compound & case & functional & remark & change in the barrier to electrons at the gate electrode (positive when the effective work function goes up) [eV] \\
\hline
substitutional Al_Si in an a-HfO$_{2}$/a-SiO$_{2}$ stack between TiN(001) electrodes with an O excess of 1.7 nm⁻² & 2.9 Å from the electrode's outer plane at interface 2 (with the amorphous SiO2), at a site bonded to 4 O, 8.6×10¹³ per cm² & HSE & one site in one model; only its sign was checked against measurements & 0.50 \\